Simulation summary

BaY2O4 (space group Pnma) by a calculation of effective masses (r2SCAN on HSE06's structure, without spin-orbit coupling) => energy of the lowest opposite-spin conduction state above the conduction band minimum 0.00 eV, interband spacing to the next-higher band at the electron band edge 0.67 eV, minimum splitting between the top two valence bands near the VBM 0.00 eV, hole effective mass in the lightest direction 2.71 m_0, highest hole effective mass in any crystal direction 4.50 m_0, absolute VBM offset between spin channels 0.00 eV
SrMnSiO5 (space group P-1) by DFT (r2SCAN) => K_0 110 GPa